DFT results

Q: What does DFT-r2SCAN give for Hf0.5Zr0.5O2 (polar orthorhombic, Pca2_1) co-doped with La on 3.12% and Sc on 3.12% of cation sites, with charge-compensating vacancies on 1.56% of the O sublattice (stress-free, one quasi-random Hf15Zr15LaScO63 cell, single domain, axis 1 the long one and 3 along the polarization as counted from fluorite) (remark: not checked against measurements)?
A: The second-order elastic constant C11 is 355 GPa, the second-order elastic constant C22 is 375 GPa, the second-order elastic constant C33 is 377 GPa, the second-order elastic constant C23 is 122 GPa, the second-order elastic constant C13 is 106 GPa and the second-order elastic constant C12 is 135 GPa.

Q: What does r2SCAN+rVV10 with HSE06 band edges + a hydrogenic model with r2SCAN's band mass give for interstitial Cu in rhombohedral Bi2Te3 (in the growth that favours it most, with chemical potentials relative to the elements of 0 eV for Cu) (remark: a lower state may be missing; not checked against measurements)?
A: The formation energy (charge 0, Fermi level at VBM) is 0.88 eV.

Q: What does r2SCAN+rVV10 on rescaled rev-vdW-DF2 geometries give for Rh in place of one Al atom 4.7 Å below the Al-terminated θ-CuAl2(001) surface (remark: the same calculation in rev-vdW-DF2 missed its lab check on pure metals)?
A: The substitution energy of Rh for Al relative to bulk Rh and bulk Al is -0.96 eV.

Task: estimate the transition-state theory on optB88-vdW//r2SCAN+rVV10 result for HfI4 adsorbed on clean Pt(111) (1.07 nm² cell, gas at 10 Pa) (remark: not checked against measurements; its electronic state is in doubt).
Answer: log10(equilibrium coverage) of the molecularly adsorbed species at 250 °C, as a fraction of sites and with reactions neglected 0.0

Task: estimate the RPBE on rescaled r2SCAN geometries result for one oxygen atom captured by a single vacancy in Mo (Im-3m) (O next to 5 Mo) (remark: not checked against measurements).
Answer: Eb of interstitial O to the vacancy (no ZPE, Eb > 0 for attraction) 2.59 eV and trapping energy of interstitial oxygen at the vacancy (positive if trapping is favourable, including r2SCAN zero-point energy) 2.57 eV

Q: What does RPBE give for a single Co adatom on bare W-terminated WC(0001) (unreacted with the surface) (remark: the same calculation in r2SCAN+rVV10 missed its lab check)?
A: The atomic binding energy to the surface, referenced to the atom in vacuum (positive if bound) is 3.97 eV.

Task: estimate the r2SCAN ΔSCF on r2SCAN+rVV10 geometries result for a surface O atom (bonded to Si, and to In of the adsorbate; 2.3 Å below the adsorbate-free surface's top heavy atom) beside reacted InMe3 (split into C2H6In (on O) and CH3 (on Si)) on amorphous SiO2 surface at a coverage of 4.1 Si-CH3 groups per nm² (coverage 0.69 per nm²) (remark: its lab check passed, but had no case like this; one small patch, and a learned potential made the glass; other products may be lower).
Answer: O 1s XPS peak position on a binding-energy scale zeroed at the adsorbate-free surface's vacuum level and calibrated with one measured line 535.46 eV, O 1s chemical shift referenced to the substrate's own O 1s line -1.88 eV, O 1s core-level shift excluding final-state screening, relative to the same line of the substrate -1.30 eV and O 1s final-state shift vs. the substrate line -0.58 eV

Task: estimate the HSE06 ΔSCF on r2SCAN+rVV10 geometries result for a Cl atom (bonded to Si; Cl-Si 2.06 Å; one of 2 alike) of intact adsorbed SiCl4 on amorphous Al2O3 with 7.2 OH per nm² (coverage 0.90 per nm²) (remark: not checked against measurements; one small patch, and a learned potential made the glass; the surface is metastable, as it has a lower form; a bond of the surface opens).
Answer: ΔBE(Cl 2p3/2) vs. Cl bonded to Si in SiCl4(g) -2.11 eV

Q: What does DFT-r2SCAN give for interstitial F at the (110) twin boundary in NiSi with the MnP structure (most stable interstitial site, one solute atom per 0.68 nm²) (remark: not checked against measurements)?
A: The segregation energy relative to an interstitial site in bulk NiSi (negative = favourable) is -0.74 eV.

Q: What does ωB97X-D3(BJ) give for the reactant complex of the gas-phase ligand exchange MoO2F2 + AlI3 → MoO2FI + AlFI2 (singlet)?
A: The r_Mo–F (bond cleaved in the reaction) is 1.85 Å, the bond order (Mayer) of the Mo–F bond broken on going from reactants to products is 0.86, the r_Al–I (bond cleaved in the reaction) is 2.61 Å, the bond order (Mayer) of the Al–I bond broken on going from reactants to products is 0.60, the separation of the molybdenum and iodine atoms between which the reaction forms a bond is 2.83 Å and the bond order (Mayer) of the Mo–I bond formed on going from reactants to products is 0.82.

Q: What does DFT-r2SCAN give for the As_2O≡Ga• defect near the interface of Al2O3 on cation-ended In0.5Ga0.5As(001) (0.5 Å into the In0.5Ga0.5As from interface 2, the lower cation-terminated (001) face of In0.5Ga0.5As against Al2O3, total charge 0, reaction: Ga• + H2O → Ga-OH + H) (remark: one path at one site in one model; the released atom ends up bonded, not free; the products have a lower arrangement; not checked against measurements)?
A: The activation energy for the reverse reaction, Ea,r is 0.25 eV.

Task: estimate the DFT-PBEsol result for the polar Pca2₁ phase of Hf0.5Zr0.5O2 with 6.25 cat.% Y and compensating vacancies on 1.56% of O sites (clamped to the polar phase's (001) plane at +1% biaxial strain, in its own lowest orientation, one quasi-random Hf15Zr15Y2O63 cell) (remark: not checked against measurements).
Answer: total energy relative to the ferroelectric orthorhombic (Pca2_1) film -5.2 meV per formula unit

Task: estimate the r2SCAN ΔSCF on r2SCAN+rVV10 geometries result for a Mo atom (bonded to 2 O and 2 Cl, and to O of the surface) of intact adsorbed MoO2Cl2 on bare anatase TiO2(101) (coverage 0.86 per nm²) (remark: its lab check passed, but had no case like this; partly dissociated, with a bond stretched by over 18%; its calibration, in a metal, may not carry over; less sure, as electrons probably drifted into a level that the hole pulls down; functionals disagree widely; less sure for a transition metal in a compound).
Answer: Mo 3d5/2 XPS peak position on a binding-energy scale zeroed at the adsorbate-free surface's vacuum level and calibrated with one measured line 238.00 eV

Task: estimate the r2SCAN+rVV10 result for Er-doped wurtzite GaN with Er on 8.33% of cation sites (stress-free, one quasi-random Ga44Er4N48 cell) (remark: not checked against measurements).
Answer: ε⊥(0) relative to c at fixed strain 9.97 and static dielectric constant along c at fixed strain 11.35

Task: estimate the DFT-HSE06 result for V_O–H complex near the a-HfO2/a-InGaZn4O7 interface (0.9 Å into the amorphous InGaZn4O7 from interface 2) (remark: one site in one model; shallow levels aren't counted; the passivant doesn't stay bonded at the defect; a nearby site is lower; a lower state of another sort isn't counted; includes a wider rearrangement of the stack; its depth differs with its charge).
Answer: energetically favored charge state with the Fermi level at the top of the valence band of amorphous InGaZn4O7 3 e and stable charge q with the Fermi energy at the amorphous InGaZn4O7 conduction-band edge 2 e

Q: What does transition-state theory on rev-vdW-DF2//r2SCAN+rVV10 (no better than guessing on published processes) give for the initial uptake of tetrakis(dimethylamido)molybdenum after the inhibitor acetic acid (100 Pa; a layer with a one-molecule gap in each cell wherever it stays) on bare Mo(110) vs. amorphous Si3N4 (4.3 nm⁻² NH2, 4.3 nm⁻² NH) (precursor at 10 Pa) (remark: this method missed its lab check on sticking probabilities; first steps on ideal surfaces, not a film's selectivity; one patch of a glass that a learned potential made; the limits are for a further step that takes 1 s or no time; the reference surface relaxed to a lower form; the slab has a lower form; this approach missed its lab check on selectivity; uptake on Si3N4 may be too low)?
A: The lower bound on the base-10 logarithm of the uptake rate on Mo(110) relative to Si3N4 at 150 °C is 20.6 and the upper limit of log10 of the uptake rate on Mo(110) over that on Si3N4 at 150 °C is 22.4.

Q: What does rev-vdW-DF2 give for CH2CCH/C54-TiSi2(131) (Si/Ti-terminated, axis convention a < b < c) (remark: this method missed its lab check)?
A: The formation energy ΔEf with respect to gaseous CH4 and H2 is 2.44 eV.

Task: estimate the r2SCAN+rVV10 result for titanium-doped HfO2 in the polar Pca2_1 phase, Ti on 12.5% of cation sites ((111) film at 0% biaxial strain, one quasi-random Hf28Ti4O64 cell).
Answer: effective coordination of Ti atoms 6.1, mean bond length around Ti 2.021 Å, effective coordination of Hf atoms 6.8, mean bond length around Hf 2.126 Å, effective coordination of O atoms 3.4 and mean bond length around O 2.109 Å

Q: What does HSE06 ΔSCF on r2SCAN+rVV10 geometries give for a Hf atom (bonded to 4 N) of gaseous tetrakis(dimethylamido)hafnium (Hf(NMe2)4) (isolated molecule) (remark: its lab check passed, but lacked some of these elements; less sure for a transition metal in a compound)?
A: The XPS chemical shift of Hf 4f7/2 vs. Hf bonded to 4 Cl in HfCl4(g) is -4.08 eV.

Q: What does r2SCAN+rVV10//rev-vdW-DF2 give for the (201) surface of TiSi (Pnma) (outer planes as cut: Si/TiSi/Ti/Ti at depths of 0.0/0.6/1.2/1.3 Å, axes: 6.5 × 3.6 × 5.0 Å) (remark: not checked against measurements)?
A: The vacuum work function is 4.49 eV.

Q: What does rev-vdW-DF2 on r2SCAN+rVV10 geometries give for the reaction P-O + HCl → P-Cl + H-O of one molecule with one P-O bond in Si32P4O74 model of phosphosilicate glass with one phosphorus atom per eight silicon atoms (at one 1.58 Å bond picked for a low product, with the attacked P bonded to 4 O, and the leaving O to 1 P and 1 Si at an angle of 143° to the bond) (remark: the same calculation in r2SCAN+rVV10 missed its lab check on reaction energies; the glass is a bond-switching model)?
A: The overall reaction energy from the free gas molecule and guest-free glass to the product (negative if downhill) is -0.25 eV.

Q: What does PBE0-D3(BJ)/SMD//B3LYP-D4 with no outer waters give for the aqueous equilibrium [WO2(OH)2(H2O)2] + C6H8O7 ⇌ [WO(C6H6O7)(OH)2] + 3 H2O (ligand, in any protonation state: citrate) (remark: not checked against measurements, and ωB97M-V/SMD's mean absolute error on binding constants is 8.1 log units)?
A: The log10(Keq) at T = 25 °C is 8.8.

Task: estimate the optB88-vdW//rev-vdW-DF2 result for Al(CH3)F* on Al/Rh-terminated RhAl(110) (remark: the same calculation in rev-vdW-DF2 missed its lab check).
Answer: formation energy referenced to solid Al and gas-phase CH4, HF and H2 -2.69 eV

Q: What does LAK on r2SCAN geometries give for a Ga atom (bonded to 4 O at 1.82 to 1.88 Å) (the 2nd highest in coupling of 3 such) in amorphous Ga2O3 (defect-free, quenched sample 4) (remark: such values missed their lab check; a learned potential made the glass)?
A: The ⁷¹Ga quadrupole coupling C_Q (eQV_zz/h) is -12.6 MHz.